Calculated properties

According to GGA-PBE, NiSb2 (space group Pnnm) has a density of states N(E) averaged over approximately E_F ± 0.4 eV of 0.437 states/eV per atom.
At the GGA-PBEsol level, Ag3Sb (space group P-6m2) (+2% biaxial strain in the (0001) plane, other dimensions held) shows an E(ε) − E(0) of 8.273 meV/atom and an average of the two in-plane principal stresses (tension taken as positive) of 3.465 GPa.
At the r²SCAN level, W3MoO12 (space group I4mm) (+0.8% uniaxial strain along [001]) (remark: doubtful) shows a reciprocal of the direction-averaged inverse hole effective mass of 1.603 m0.
At the PBE+U level, Cs3Mn2F7 (space group I4/mmm) shows a largest single-site spin moment (m_max) of 4.670 μB.
According to r²SCAN, Sr2MnZn2F10 (space group C2/m, no. 12) has a largest single-site spin moment (m_max) of 4.610 μB.
At the PBE+D3 level, AgCuO (space group Cmme, no. 67) shows a mean atomic volume of 16 Å³/atom.
At the Tersoff (force field) level, Ge3Si5 (space group Cmm2, no. 35) (remark: without LO-TO splitting) shows a top zone-centre optical mode of 515 cm-1.
According to PET-OMAD-S (machine-learned potential), LuInGaAlO6 (space group Cm, no. 8) (+2.4% [010] uniaxial strain) has an E(ε) − E(0) of 2.818 meV/atom and a longitudinal stress in uniaxial tension (+) or compression (−) of 3.244 GPa.
At the GGA-PBEsol level, Ca3Cu2O4Cl2 (space group I4/mmm, no. 139) (+1.2% [001] uniaxial strain) shows a density of states N(E) averaged over approximately E_F ± 0.4 eV of 0.140 states/eV per atom, an E(ε) − E(0) of 0.326 meV/atom and a longitudinal stress in uniaxial tension (+) or compression (−) of 0.570 GPa.
According to rev-vdW-DF2, Ge2SSe (space group Pmn2_1, no. 31) has a m_e* of 0.28 m0.
According to r²SCAN, Mn3AlB6O15 (space group R3, no. 146) has a magnetic moment of 0.5 μ_B/atom.
At the GLLB-SC level, WSeTe (space group P-6m2) (+2% biaxial strain in the (0001) plane) shows a m_e* of 0.43 m0.
According to PET-OMAD-S (machine-learned potential), Al4PSb3 (space group Pmm2, no. 25) has a Debye temperature Θ_D from the average sound velocity of 305.0 K.
According to GGA-PBE, Au2Cu2In3Sn (space group Pmm2) has a longest Cu bond length in the first coordination shell of 2.888 Å.
According to SCAN, In5Ga3Se8 (space group C2) has a reciprocal of the direction-averaged inverse hole effective mass of 0.293 m0.
According to r²SCAN, TaWS3Te (space group P3m1, no. 156) has a theoretical E_gap of 0.0 eV.